Al₅Mn₃ [Cmmm] | PBEsol+DMFT | largest screened d-shell local moment in the paramagnetic phase 2.305 μB | highest instantaneous on-site magnetic moment of the d electrons 2.784 μB